Calculated properties

Crystal & Symmetry & System & Functional & Remark & Result & experiment \\
\hline
triclinic Bi8GaIr7O32 & #1 & - & r²SCANh & the magnetic order is undecided & magnetic moment 0.04 Bohr magnetons per atom & - \\
T2-MgAl2C2 & P-3m1 & B on C's site & r²SCAN+rVV10, against HSE06's band edges & - & depth of the defect's deepest level from the nearer band edge 0.66 eV; defect donor level below the conduction band edge 2.23 eV; acceptor transition level of the dopant relative to the valence-band maximum 0.66 eV & - \\
β-CaB4O7 & - & - & HSE06 & - & calculated electronic band gap 8.54 eV & - \\
alpha-GeS & - & - & DD-r²SCANH with spin-orbit coupling & - & calculated electronic band gap 1.76 eV & band gap 1.65 eV \\
orthorhombic Pb31WSe32 & #42 & - & r²SCAN+rVV10 & - & density 8.26 g/cm³; ΔE vs. competing phases 50 meV/atom; atomization energy per atom 3.60 eV atom⁻¹; density of states at the Fermi energy 0.11 per eV per atom & - \\
orthorhombic HfNb3C4 & #65 & neutral carbon vacancy & r2SCAN & - & net magnetic moment of the vacancy supercell relative to the pristine supercell 0.00 Bohr magnetons & - \\
AlZr3N2 & P63/mmc & - & r²SCAN+rVV10 & - & magnetic moment 0.00 Bohr magnetons per atom & - \\
orthorhombic FeB2 & #62 & neutral iron vacancy, Fe-rich & r2SCAN & - & E_f 3.47 eV & - \\
cubic MnCo(110) & #221 & - & r2SCAN & - & energy of oxygen adsorption with the regularized-restored SCAN (r²SCAN) functional -1.155 eV & - \\
8H-SiC(11-20) & #186 & - & HSE06, as a correction to r²SCAN+rVV10 & - & HSE06 depth of the valence band maximum below the vacuum level 6.51 eV; HSE06 electron affinity of the most stable surface 3.86 eV & SiC (cubic, F-43m): ionisation energy 7 eV (photoemission threshold); SiC (phase not stated): electron affinity 4 eV \\
hexagonal Zr4SiC3 & #194 & - & LDA & - & average volume per atom 14.1 Å^3/atom & - \\
monoclinic Mg4Ir2B3(111) & #12 & - & r2SCAN & - & surface formation energy 1.47 J/m2 & - \\
rhombohedral BiCr8Mo7F48 & #148 & - & r²SCAN+U & - & shear modulus μ 29 GPa; Young modulus 67 GPa & - \\
monoclinic TlZnPO4 & #4 & - & HSE06 & - & calculated smallest direct gap 5.20 eV & - \\
orthorhombic Mg4HgS5 & #36 & - & HSE06 & - & average volume per atom 23.3 Å^3/atom & - \\
Li2BaAs & P4/nmm & (101) surface & r²SCAN+rVV10 & - & surface formation energy 0.64 J/m2 & - \\
orthorhombic Zr2Ga3(120) & #43 & - & r2SCAN & - & surface formation energy 1.65 J/m2 & - \\
cubic TcSi & #198 & - & r²SCAN with the RPA's correction & - & RPA-corrected average energy of a set of vacancies 2.18 eV & - \\
monoclinic Ba16Cu15AuO24 & #8 & - & r²SCANh & - & magnetic moment 0.00 Bohr magnetons per atom & - \\
cubic MgCr2S4 & #227 & - & HSE06 & - & calculated electronic band gap 2.40 eV & - \\
orthorhombic NaHf4N5(010) & #71 & - & r2SCAN & - & surface formation energy 1.27 J/m2 & - \\
rhombohedral ZnMnO3 & #161 & - & r2SCAN & - & enthalpy of formation -1.81 eV atom⁻¹ & - \\
Li2BaMnV2O8 & P-3 & (0001) surface & r²SCAN+U & - & cation-site H2O adsorption energy -0.97 eV; cation-site NH3 adsorption energy -0.70 eV; ΔΔE_ads(H2O − NH3) at a metal/metalloid ion site -0.27 eV & - \\
tetragonal LiHf3N4 & #139 & neutral nitrogen vacancy & r2SCAN & - & net magnetic moment of the vacancy supercell relative to the pristine supercell 0.00 Bohr magnetons & - \\